At the DFT (PBEsol) level, substitutional germanium on the oxygen site (Ge_O) (next to 2 Cu and 1 Mo) in CuMoO4-III (on 1 of 16 sublattice sites) (remark: not the ground state) shows an electronic density of states near the Fermi level (within about 0.4 eV) of 0.206 states/eV per atom, a total spin magnetic moment of the cell of 0.000 μB and a largest atomic spin magnetic moment of 0.000 μB.
According to r2SCAN+D3(BJ), substitutional strontium on the lanthanum site (Sr_La) in Mg-La-Ag compound Mg2LaAg (F-43m) (on 1 of 8 sublattice sites) has an electronic density of states near the Fermi level (within about 0.4 eV) of 0.591 states/eV per atom.